Calculated properties

r²SCAN gives TiGa2ZnN4 (space group No. 121) a formation enthalpy of -0.82 eV/atom. r²SCAN gives BaGaGeH (space group P3m1) a formation enthalpy of -0.62 eV/atom. r²SCAN gives Sb2BrClF4 (space group No. 6) a formation enthalpy of -1.92 eV/atom. r²SCAN predicts that Ru7As (space group No. 187) has a formation enthalpy of 0.14 eV/atom. r²SCAN predicts that Na3Nb3O12B2 (space group No. 189) has a formation enthalpy of -2.65 eV/atom. r2SCAN+U gives MnCoO3 (space group No. 148) a formation enthalpy of -1.68 eV/atom. r2SCAN+rVV10 predicts that PbGaO4B (space group No. 62) has a formation enthalpy of -2.14 eV/atom. r²SCAN gives AuBa2O3 (space group No. 12) a formation enthalpy of -2.08 eV/atom.